Crystal, Space group, Case, Theory, Result
RuB, "Immm, no. 71", -, r²SCAN, wavelength at the reflectance minimum 550 nm; minimum reflectance of the dip 37 %
CoRu4Ga5, "P4/mmm, no. 123", -, r²SCAN, minimum cobalt–gallium bond distance d_min 2.53 Å; minimum ruthenium–gallium bond distance d_min 2.57 Å
Pd3PtIn2, "Cmmm, no. 65", -, r²SCAN, elastic constant C44 30.3 GPa; elastic constant C55 76.7 GPa; elastic constant C66 70.1 GPa
CuS2Cl6, "P-1, no. 2", -, HSE, calculated energy gap 2.1 eV
RbBiIn2Br6, R3, -, r²SCAN+rVV10, energy above the convex hull 118 meV atom⁻¹; E_coh per atom 2.74 eV atom⁻¹; calculated density 4.51 g cm⁻³; heat of formation with spin-orbit effects included -0.942 eV atom⁻¹
CuAu8In2, "Immm, no. 71", -, r²SCAN, EFG tensor eigenvalue V_zz for Cu -0.71 ×10²¹ V/m²; Cu quadrupolar asymmetry parameter η_Q 0.24; magnitude of the Cu quadrupole coupling constant 3.77 MHz; highest pure quadrupole resonance frequency of copper 1.90 MHz; EFG tensor eigenvalue V_zz for In -6.14 ×10²¹ V/m²; In quadrupolar asymmetry parameter η_Q 0.56
SrAlSi5O2N7, P1, -, GW (G0W0 from r²SCAN), calculated minimum direct band gap 6.00 eV; Z(VBM) 0.80; Z_CBM 0.85; calculated energy gap including spin-orbit interaction 5.55 eV; calculated minimum direct band gap with spin-orbit coupling 6.00 eV
Ba2AgIn2, "C2/m, no. 12", -, r²SCAN, mean atomic volume 35 Å^3/atom
Tl2BaBe2F8, R-3m, -, r²SCAN+rVV10, mean atomic volume 15 Å^3/atom
CaCo2SiC, "Cmcm, no. 63", -, r²SCAN, magnitude of the Co quadrupole coupling constant 60.7 MHz; highest pure quadrupole resonance frequency of cobalt 12.6 MHz; EFG tensor eigenvalue V_zz for Si 2.82 ×10²¹ V/m²; Si quadrupolar asymmetry parameter η_Q 0.19; EFG tensor eigenvalue V_zz for C -3.15 ×10²¹ V/m²; C quadrupolar asymmetry parameter η_Q 0.39
C14H15NO5, P1, -, r²SCAN+rVV10, electron effective mass at 2° from the b axis 1.9 m_e; m_e* at 7° from a 20 m_e
Na2U2HfSe6, C2/m, -, r²SCAN+rVV10, mean atoms-in-molecules (AIM) charge on Na 0.86 e; mean atoms-in-molecules (AIM) charge on U 1.83 e; mean atoms-in-molecules (AIM) charge on Hf 2.06 e; mean atoms-in-molecules (AIM) charge on Se -1.24 e
C8H7KS2, "P21/c, no. 14", -, r²SCAN+rVV10, electron effective mass at 15° from [101] 2.8 m_e; electron effective mass at 21° from [10−1] 7.6 m_e; m_e*[010] 14 m_e
ZrNb3Rh6, P21/m, -, r²SCAN, electron occupation of the 4d subshell per zirconium atom 2.9; Zr 4d-band center vs. E_F (occupied states) -2.92 eV; electron occupation of the 4d subshell per niobium atom 4.1; Nb 4d-band center vs. E_F (occupied states) -2.71 eV; electron occupation of the 4d subshell per rhodium atom 8.2; Rh 4d-band center vs. E_F (occupied states) -2.95 eV
CaMg3Ga, "P21/m, no. 11", -, r²SCAN, "Drude plasma energy ħΩ_p 3.98 eV; v_F,rms 5.82 ×10⁵ m/s; resistivity–mean free path product (ρλ) 19.5 ×10⁻¹⁶ Ω m²; minimum unscreened plasma frequency 3.50 eV; Drude plasma energy (maximum over directions) 4.53 eV; ρλ product along the best axis 15.9 ×10⁻¹⁶ Ω m²"
SrAg3In4, "P4/mmm, no. 123", -, r²SCAN, resistivity–mean free path product along the worst axis 24.0 ×10⁻¹⁶ Ω m²
Rb2CeCrO4, P-3m1, -, HSE, largest sphere-integrated Cr moment magnitude 2.71 Bohr magnetons; largest sphere-integrated Ce moment magnitude 0.91 Bohr magnetons
ErAgW2O8, "C2/m, no. 12", -, r²SCAN, minimum tungsten–oxygen bond distance d_min 1.77 Å; minimum erbium–oxygen bond distance d_min 2.27 Å; minimum silver–oxygen bond distance d_min 2.32 Å
NiP3O9, "Pccn, no. 56", -, r²SCAN+U shifted to the HSE06 gap, n_∞ 1.98; ε_∞ 3.93; real refractive index (589 nm) 2.58; long-wavelength birefringence 0.249; refractive-index anisotropy at 589 nm 0.463; photon energy at which the direct absorption coefficient reaches 1 μm⁻¹ 2.26 eV
Hf3Ir5B2, "P4/mbm, no. 127", Ir-193 Moessbauer spectrometry, r²SCAN, mean IS (vs. metallic Ir) 0.40 mm/s
CuAuTe2Se2, P2/c, -, r²SCAN, optical reflectivity R at 450 nm 46 %; optical reflectivity R at 550 nm 50 %; optical reflectivity R at 633 nm 52 %; optical reflectivity R at 650 nm 52 %
BaSr5Po6, "C2/m, no. 12", -, r²SCAN+rVV10, ΔH_f -1.8 eV atom⁻¹
ZnBeF4, "I-4, no. 82", -, r²SCAN, energy above the convex hull 98 meV atom⁻¹; E_coh per atom 4.41 eV atom⁻¹; calculated density 2.58 g cm⁻³
Na3Np2TiS6, "C2/m, no. 12", -, r²SCAN, energy above the convex hull 29 meV atom⁻¹; E_coh per atom 4.65 eV atom⁻¹; calculated density 4.87 g cm⁻³; heat of formation with spin-orbit effects included -1.761 eV atom⁻¹